crystal, space group, system, method, remark, result
Hg3Be5S7Se, No. 156, +2.4% (10-10) biaxial strain, DFT-HSE06, -, unit-cell edge length c 25.82 angstrom; calculated density 5.170 g/cm³; average nearest-neighbour interatomic distance 2.227 angstrom; distance from mercury to the closest atom in its first coordination shell 2.494 angstrom; d_max from Hg to its first coordination shell 2.551 angstrom; strain perpendicular to the (10-10) plane -1.850 %
Lu2InSi2, Immm, -, HSEsol+SOC, -, calculated bandgap energy 0.0 eV
Ag-Al-Sn compound AgAl6Sn, No. 123, -, PET-MAD-S 1.6 (machine-learned potential), -, bulk modulus K 82 GPa
Ni-Rh-Co compound NiRh3Co4, No. 99, -1.5% [110] uniaxial strain, GAM, -, calculated bandgap energy 0.0 eV
Li4HfS4 (lithium hafnium sulfide), No. 121, -, WC, -, E_form -1.4 eV atom⁻¹
V2MoO6 (vanadium molybdenum oxide), No. 162, +3.6% (0001) biaxial strain, CHGNet 0.3.0 (machine-learned potential), -, E_strained − E_unstrained 5.586 meV atom⁻¹; direction-averaged in-plane stress σ_ip (positive for tension) 6.690 GPa
AsSF, P21, -, HISS, -, conduction-band effective mass 0.60 mₑ
Mo2V2C3 (molybdenum vanadium carbide), No. 160, -, PET-OMAD-S (machine-learned potential), -, volume per atom 10 Å3/atom
YSc2P3 (yttrium scandium phosphide), No. 139, -, PET-OMAD-S (machine-learned potential), without LO-TO splitting, highest optical phonon frequency at Γ 326 cm^-1
SrMg2Nb2O8 (strontium magnesium niobium oxide), No. 160, -, r2SCAN+rVV10, -, calculated bandgap energy 4.2 eV
InAl5NSb5, No. 156, -, AM05, -, "near-Fermi-level density of states (DOS, window half-width ≈ 0.4 eV) 0.126 states/eV per atom"
wolframite-type manganese molybdate, No. 13, -1.5% (001) biaxial strain, DFT-HSE06, -, maximum local spin moment 4.485 μ_B
BaLuP2O8, No. 164, -2% (0001) biaxial strain, DFT-PBEsol, -, calculated bandgap energy 0.0 eV
MgGeIn2O5, No. 156, -, DFT (LDA), -, conduction-band effective mass 0.24 mₑ
Al-Y-Cu compound AlYCu2, No. 225, cell parameters taken from AlYAg2, DFT-HSE06, -, calculated bandgap energy 0.0 eV
KNaMnCl6, P312, -, MACE-MPA-0 (machine-learned potential), -, bulk modulus K 8 GPa
Cd3GeS3Te, Amm2, -3% biaxial strain in the (001) plane, DFT-HSE06, -, calculated bandgap energy 1.5 eV
TiV2C2 (titanium vanadium carbide), No. 71, -, MACE-MPA-0 (machine-learned potential), -, E_form -0.7 eV atom⁻¹
Ca-Pb-Sn compound CaPbSn4, No. 71, -, vdW-DF2, -, "near-Fermi-level density of states (DOS, window half-width ≈ 0.2 eV) 0.512 states/eV per atom"
LiNiC2O6, No. 148, -, PET-OMat-S (machine-learned potential), without LO-TO splitting, highest optical phonon frequency at Γ 1365 cm^-1
La-Pt-In-Ga compound LaPtIn4Ga2, No. 123, -1.5% (001) biaxial strain, DFT-r2SCAN, -, volume per atom 23 Å3/atom
Zr2PbP (zirconium lead phosphide), No. 194, -1% (10-10) biaxial strain, DFT-PBEsol, -, E_strained − E_unstrained 1.039 meV atom⁻¹; direction-averaged in-plane stress σ_ip (positive for tension) -0.950 GPa
K2Ag2TiSe4, C222, -, TASK, -, calculated lowest direct bandgap 2.219 eV
TiV2S6 (titanium vanadium sulfide), No. 162, -, DFT-HSE06, -, calculated bandgap energy 0.0 eV